Calculated properties

Calculations on the Cl-for-O substitution in amorphous In-Zn oxide with 5 In to every 1 Zn (O site originally coordinated by Zn (1.90 Å) and two In (2.09 and 2.22 Å)) with DD-PBE0 (remark: a learned potential made the glass; not checked against measurements; one site in one model) yield an energy change on filling the oxygen vacancy from ½Cl₂ (charge 0 before and +1 after, Fermi level at the conduction band edge, negative if favourable) of -3.48 eV and an energy change on filling the oxygen vacancy from ½Cl₂ (charge +2 before and +1 after, Fermi level at the conduction band edge, negative if favourable) of -1.04 eV.
Calculations on the gas-phase reaction TeH(NEtMe) → Te + HNEtMe with ωB97M-V//PBE0-D3(BJ) (remark: not checked against measurements; the products need a change of spin) yield a ΔH‡_298K for a single step of 138.7 kJ/mol, a ΔG‡ (298 K, 1 bar), one step of 141 kJ/mol, a ΔG‡ (500 K, 1 bar), one step of 142 kJ/mol and a ΔG‡ (700 K, 1 bar), one step of 144 kJ/mol.
With ωB97M-V with measured sublimation enthalpies and rev-vdW-DF2's formation energy of the solid, we obtain for the reaction 1/2 [NiCl2]2(g) + 3/2 SiH4(g) → NiSi(s) + 1/2 SiCl4(g) + 3 H2(g) (remark: this method missed its lab check) a reaction enthalpy at 298 K of -3.34 eV.
With r2SCAN-D4/SMD//B3LYP-D4, we obtain for neutral aqueous hydrolysis of Ga(OH)₂(H₂O)–PH₂ (a cluster mimicking GaP) at the Ga–P bond (model with 3 extra explicit waters, bond hydrolysis in pure water) (remark: this method missed its lab check; the metal has fewer neighbors than in many solids, so may react far more easily than its film; the metal may hold too few waters; ωB97M-V's barriers on metals are below measured ones) a Gibbs free energy barrier at 25 °C (largest rise from the reactants or any preceding minimum) of 55.0 kJ/mol and a log10 of the per-bond transition state theory rate in s⁻¹ at 25 °C in pure H2O of 3.2.
With transition-state theory on rev-vdW-DF2//r2SCAN+rVV10, we obtain for the reaction O-Si(OEt)3* + H2O → O-Si(OH)(OEt)2* + EtOH (co-reactant's ligand exchange; following O-H* + Si(OEt)4 → O-Si(OEt)3* + EtOH; the grafted Si is bonded to one O of the surface) on amorphous SiO₂ with 4.1 OH/nm² (surface supercell of 1.45 nm²) (remark: r2SCAN+rVV10 missed its lab check on barriers; a higher saddle may lie on the way; a lower path may exist; one patch of a glass that a learned potential made) a lg(r/s⁻¹) per free surface site, gas → TS, 1 Torr, 100 °C of -6.5, a lg(r/s⁻¹) per free surface site, gas → TS, 1 Torr, 200 °C of -4.9, a lg(r/s⁻¹) per free surface site, gas → TS, 1 Torr, 300 °C of -3.9, a lg(r/s⁻¹) per free surface site, gas → TS, 1 Torr, 400 °C of -3.1, a log₁₀ of the first-order rate constant for reaction from the adsorbed state, in s⁻¹, at 100 °C of -1.6 and a log₁₀ of the first-order rate constant for reaction from the adsorbed state, in s⁻¹, at 200 °C of 1.1.
With r2SCAN, we obtain for substitutional carbon on the arsenic site in B3 AlAs (charge state -1) a nearest-neighbor C–Al distance (4 Al atoms) of 2.02 Å and a spring constant along the C–Al axis for each of the 4 nearest Al atoms of 7.0 eV/Å².
Calculations on an O atom (bonded to 3 In and 1 Ga; 2.05 Å from the defect) at an O vacancy holding two H (charge +2; as one H on metal and a hydroxyl; the missing O was bonded to 2 In and 2 Zn; nearest metals In at 2.0 Å, Zn at 2.2 Å, In at 2.4 Å, Zn at 2.7 Å and Zn at 3.1 Å) in non-crystalline In–Ga–Zn oxide with [In]:[Ga]:[Zn] = 3:1:1 with LAK on r2SCAN geometries (remark: such values missed their lab check; a learned potential made the glass) yield a ¹⁷O quadrupolar coupling constant C_Q of 2.69 MHz.
Calculations on the gas-phase dissociative ionization e⁻ + Ti(vinyl)Cl3 → TiCl3⁺ + C2H3 + 2 e⁻ with r2SCAN-D4//ωB97X-D3(BJ) (remark: not checked against measurements) yield a thermodynamic threshold (T = 0 K) of 11.29 eV.
With r2SCAN, we obtain for diamond cubic Si [Fd-3m] an on-site IFC of Si (isotropic) of 13.8 eV/Å².
With vdW-DF2, we obtain for adsorbed HfCl₄ on bare Ir(111) (molecularly adsorbed at 0.98 per nm²) a closest bonding distance of adsorbate Hf to surface Ir of 2.62 Å.
With LAK on r2SCAN geometries, we obtain for an In atom (neighbours O at 2.03, 2.04, 2.13, 2.34 and 2.54 Å; nearest metal Zn at 3.28 Å; 2.59 Å from the defect) at an O vacancy (charge +1; the missing O was bonded to 1 In, 1 Ga and 2 Zn; nearest metals Ga at 1.8 Å, Zn at 2.1 Å, Zn at 2.5 Å, In at 2.6 Å and Ga at 3.5 Å) in InGaZnO₄ quenched into the amorphous state at 3 K ps⁻¹ (remark: not checked against measurements; a learned potential made the glass; it may ionize in a larger cell; the isotropic part lacks core polarization; this form is never the stable one in HSE06) an isotropic ¹¹⁵In HFCC of 84.0 MHz, a ¹¹⁵In hyperfine coupling tensor principal component (smallest in magnitude) of 82.0 MHz, a ¹¹⁵In hyperfine coupling tensor principal component (intermediate in magnitude) of 83.0 MHz and a largest-magnitude principal value of the ¹¹⁵In hyperfine tensor of 86.0 MHz.
With r2SCAN-D4//ωB97X-D3(BJ), we obtain for the gas-phase electron-impact dissociative ionization NFCl + e⁻ → Cl⁺ + NF + 2e⁻ (remark: not checked against measurements) a thermodynamic threshold (T = 0 K) of 15.15 eV.
With rev-vdW-DF2, we obtain for the rhodium (111) surface with adsorbed NH₂ (A = 1.01 nm²) (remark: a forced packing, past saturation) an integral formation energy per adsorbate at 15.9 nm⁻², NH₃(g)/H₂(g) references of 0.93 eV.
With r2SCAN+rVV10, we obtain for a free-standing (211) film of 3 cation layers cut from antipolar orthorhombic (Pbca) Hf0.5Zr0.5O2 (indexed on a 10.0 × 5.2 × 5.1 Å cell, Hf and Zr in alternate planes, bare) (remark: not checked against measurements) an avg. bond length of surface O (CN = 2) of 1.99 Å, an average Bader charge on surface O atoms bonded to 2 cations of -1.26 e, an avg. bond length of surface O (CN = 3) of 2.16 Å, an average Bader charge on surface O atoms bonded to 3 cations of -1.34 e, an avg. bond length of surface O (CN = 4) of 2.18 Å and an average Bader charge on surface O atoms bonded to 4 cations of -1.35 e.
Calculations on Na on In's site in free-standing monolayer InSe with rev-vdW-DF2 (remark: the same atoms are lower as another defect; a lower bound, as the guest's own compounds aren't counted; not checked against measurements) yield a formation energy of the neutral defect under In-rich conditions, with μ_Na referenced to bcc Na of 0.71 eV and a formation energy of the neutral defect under Se-rich conditions, with μ_Na referenced to bcc Na of -0.18 eV.
Calculations on lacunar spinel GaNb₄S₈ (relaxed using the r2SCAN functional) with r2SCAN with spin–orbit coupling yield a ρ₀λ product (constant mean free path approximation) of 44.4 ×10⁻¹⁶ Ω m².
With r2SCAN+rVV10, we obtain for Cl substituting for Co at the coincidence interface of B20 CoSi(001) with two sheets of graphene (substituting for Co 0.7 Å from the interface plane, one solute atom per 0.77 nm², matched at 4:15 surface cells, rotated by 15°, graphene strained by 0.8% and -3%) (remark: not checked against measurements; an idealized interface, with no sites tried inside the graphene; may not be fully relaxed; the host has moments that may be an artifact; the interface was relaxed in a higher electronic state; the solute relaxes over 1 Å off that site) a segregation energy E_seg (zero: solute substituting in bulk CoSi, negative: bound) of -6.09 eV.
Calculations on an isolated He⁰–In⁰ atom pair (pair energy minus the sum of the isolated-atom energies, lowest state found) with scalar-relativistic CCSD(T) (remark: not checked against measurements) yield an interatomic potential at 2.2 Å of 0.359 eV, an interatomic potential at 2.4 Å of 0.186 eV, an interatomic potential at 2.6 Å of 0.092 eV and an interatomic potential at 2.8 Å of 0.041 eV.
Calculations on an O atom (bonded to 1 In, 1 Ga and 1 Zn; 2.88 Å from the defect) at an O vacancy (charge 0; the missing O was bonded to 2 In and 1 Ga; nearest metals Ga at 1.6 Å, In at 1.7 Å, In at 2.2 Å, Zn at 3.8 Å and In at 3.9 Å) in non-crystalline In–Ga–Zn oxide with [In]:[Ga]:[Zn] = 2:1:1 with LAK on r2SCAN geometries (remark: such values missed their lab check; a learned potential made the glass) yield a ¹⁷O quadrupolar coupling constant C_Q of 4.09 MHz.
With r2SCAN+rVV10, we obtain for the reaction C (second layer) + Si (top layer) → C (top layer) + Si (second layer) (direct exchange between the top two layers; the two bonded atoms swap places directly, with no adatom or vacancy to help) on clean Si(001)-2×1, strained by −1.5% in its plane (2.29 nm² cell) (remark: not checked against measurements; a bare dimer is flat rather than buckled in some state) an activation energy barrier (Ea) of 2.19 eV and an energy barrier of the reverse step of 2.50 eV.
With LAK on r2SCAN geometries, we obtain for crystalline InGaZnO₄ (R3m) at a substitutional Si doping level of 1.4×10²¹/cm³ (Zn-site fraction 11.1%) (crystalline, Ga and Zn in distinct layers, ordered neutral dopants, lattice constants fixed at pristine r2SCAN values, SOC neglected) (remark: the same calculation in HSE06 missed its lab check) a theoretical band gap change of the undoped host at the same electron concentration in a jellium background of 0.033 eV, an optical bandgap increase of the undoped host with as many excess electrons in a homogeneous neutralizing background of 1.894 eV, an optical mass of the pristine host at the same free-electron density with compensating jellium of 0.623 m0 and a bare free-carrier plasmon energy of the impurity-free host with the same number of added electrons in jellium of 2.46 eV.
Calculations on the gas-phase dissociative ionization e⁻ + OiPr → MeCHO + CH3⁺ + 2 e⁻ (parent molecule: isopropoxyl radical) with PBE0-D3(BJ)//ωB97X-D3(BJ) (remark: not checked against measurements) yield a thermodynamic threshold (T = 0 K) of 10.40 eV.
With r2SCAN+rVV10, we obtain for a single Cu adatom at an A-type step on Cu(111) with Bi in every other edge site (remark: the adatom is metastable, as it's lower once it enters or rearranges the surface; the added element's arrangement is assumed) a shortest distance to an Cu atom at the bottom of the step of 2.37 Å, a Bader atomic charge at the step foot of 0.02 e and a Hirshfeld local magnetic moment magnitude at the bottom of the step of 0.00 Bohr magnetons.
With r2SCAN+rVV10 on rescaled rev-vdW-DF2 geometries, we obtain for Mg substituting for one Si atom in the outermost atomic layer of Si-terminated CoSi₂(111) (remark: the same calculation in rev-vdW-DF2 missed its lab check on pure metals; the thin clean slab is slightly more stable with its upper planes slid) a substitutional energy of Mg at the Si site (μ_Mg and μ_Si from the pure solids) of 0.57 eV and a solute segregation energy (zero at the corresponding site 6.1 Å deep, negative where this site is more stable) of -0.94 eV.